r2SCAN on r2SCAN+rVV10 geometries predicts that V_O at the 180° domain wall parallel to (100) in the polar orthorhombic Pca2₁ phase of Hf0.5Zr0.5O2 (with the tetragonal pattern reversed and the polar layers in register, cations ordered in planes that alternate along c, charge 0, defect at (0.25, 0.25, 0.25) of the non-polar parent's cell, 4-fold O site, one defect per 51 Å² of wall, wall moving with oxygen crossing the cation plane) (remark: not checked against measurements) has a barrier for the wall to step through the defect (easier direction) of 0.045 eV, a barrier for the wall to step through the defect (harder direction) of 0.188 eV, a highest overall climb for the wall to pass the defect (easier direction) of 0.209 eV, a highest overall climb for the wall to pass the defect (harder direction) of 0.231 eV and a barrier for the same area of wall without the defect of 0.105 eV.